Simulation summary

- Ti3O5(OH)2 (C2/m): PBE+D3 heat of formation -2.48 eV per atom
- tetragonal rutile SnO2: r2SCAN, corrected for spin-orbit coupling heat of formation -1.86 eV per atom; vs observed: formation enthalpy -577.63 kJ/mol (tetragonal, 298 K)